Computed values

palladium mercury arsenide (Pd5HgAs) (P4/mmm, tetragonal), neutral mercury interstitial (Hg_{i}), 28-atom supercell by optB88-vdW → N(E) within ~0.4 eV of E_F 0.320 states/eV per atom
Sn2PtS4Se2, atomically thin sheet by r2SCAN+SOC (remark: doubtful) → ionization potential 6.26 eV
intermetallic Ca2Pt2In3Ga (Cm, monoclinic), yttrium atom occupying a calcium lattice site (YCa) (next to 3 Ga, 7 In and 3 Pt), 1 in every 8 substituted by DFT-r2SCAN → N(E) within ~0.4 eV of E_F 0.393 states/eV per atom
bismuth nickel fluoride (BiNiF6) (R-3, rhombohedral), zinc atom occupying a nickel lattice site (ZnNi), 1 in every 4 substituted by DFT (LDA) → N(E) within ~0.4 eV of E_F 0.255 states/eV per atom, largest atomic spin magnetic moment 0.633 μB